Simulation summary

Q: What does transition-state theory on r2SCAN+rVV10 give for the etch step (*N)2(*NH)Sn(NH2) + HF(g) + H2O(g) → (*N)2(*NH)SnF + H2O(g) + NH3(g) (HF replacing NH2, with H2O as the proton's relay; Sn in place of the reacting Si atom) on β-Si3N4(0001) with 6.0 NH2 and 6.0 NH per nm² (1.50 nm² cell) (remark: this method missed its lab check on barriers; the products lie above the transition state)?
A: The log10 of the rate constant of crossing the barrier in s⁻¹ (from an intermediate, 25 °C) is 6.2, the log10 of the rate constant of crossing the barrier in s⁻¹ (from an intermediate, 250 °C) is 9.0 and the log10 of the rate constant of crossing the barrier in s⁻¹ (from an intermediate, 600 °C) is 10.4.

Task: estimate the transition-state theory on r2SCAN+rVV10 result for the reaction Cl* + H* → HCl(g) (recombinative desorption; both atoms leave one Ge atom) with both atoms from the first of two neighbouring top atoms that aren't dimerised (GeH-Cl and SnH-H) on Ge(001)-(2×1):H surface, apart from the reacting sites (2.56 nm² cell) (remark: this method missed its lab check on barriers).
Answer: base-10 logarithm of the barrier-crossing rate constant in s⁻¹ at 300 °C -2.4, base-10 logarithm of the barrier-crossing rate constant in s⁻¹ at 400 °C 0.0 and base-10 logarithm of the barrier-crossing rate constant in s⁻¹ at 500 °C 1.8

Q: What does transition-state theory on HSE06-D3(BJ)//r2SCAN+rVV10 with a ωB97M-V cluster correction give for the reaction SiCl4(g) → SiCl3* + Cl* (dissociative adsorption) at the two atoms of one dimer (bare Ge and bare Ge) on Si(001)-(2×1):H surface, apart from the reacting sites (2.36 nm² cell) (remark: r2SCAN+rVV10 missed its lab check on barriers)?
A: The log10 k (s⁻¹) for barrier crossing from the adsorbed state, 800 °C is 9.1 and the log10 k (s⁻¹) for barrier crossing from the adsorbed state, 1000 °C is 9.5.

Q: What does transition-state theory on HSE06-D3(BJ)//r2SCAN+rVV10 give for the reaction Si4H10(g) → Si2H5* + Si2H5* (dissociative adsorption) at two bonded surface atoms (bare Si and bare Si) on otherwise hydrogen-covered silicon (110) surface (1.25 nm² cell) (remark: r2SCAN+rVV10 missed its lab check on barriers; a lower path may exist; crowded by its periodic images)?
A: The log10 k (s⁻¹) for barrier crossing from the adsorbed state, 400 °C is 8.8, the log10 k (s⁻¹) for barrier crossing from the adsorbed state, 600 °C is 9.7, the log10 k (s⁻¹) for barrier crossing from the adsorbed state, 800 °C is 10.3 and the log10 k (s⁻¹) for barrier crossing from the adsorbed state, 1000 °C is 10.7.